Task: estimate the rev-vdW-DF2//r²SCAN+rVV10 result for the reaction [C3H7O]* + Ru(tmm)(CO)3 → [C3H7O]Ru(tmm)(CO)2* + CO (Ru(tmm)(CO)3 = tricarbonyl(trimethylenemethane)ruthenium) at a full inhibitor layer of isopropanol (bound by iPrOH → C3H7O* + ½ H2; 5.0 per nm²), less one molecule per cell, on bare TiN(100) (1.78 nm² cell) (remark: not checked against measurements; from a constrained structure, not a true saddle; other bonds change too).
Answer: transition-state energy relative to the separated reactants 3.35 eV

Q: What does transition-state theory on r²SCAN+rVV10 give for the reaction MoF6 → MoF5* + F* on m-HfO2(-111) with surface hydroxyls present as bridging OH (2.3 nm⁻²) and terminal OH (2.3 nm⁻²) (supercell area 1.31 nm², p_gas = 10 Pa) (remark: this method missed its lab check on sticking probabilities; a higher saddle may lie on the way; an unconfirmed saddle; from a constrained structure, not a true saddle; includes a rearrangement of the surface; other bonds change too; the adsorbed and transition states count from slightly different forms of the surface; the adsorbed molecule has a nearly broken bond; the product can fall back, so it assumes a further step that takes 1 s)?
A: The log10 of the site-normalised net rate (s⁻¹) at 150 °C, parallel reactions not considered is -2.9, the log10 of the site-normalised net rate (s⁻¹) at 250 °C, parallel reactions not considered is -1.8, the log10 of the site-normalised net rate (s⁻¹) at 350 °C, parallel reactions not considered is -1.2 and the log10 of the site-normalised net rate (s⁻¹) at 450 °C, parallel reactions not considered is -0.7.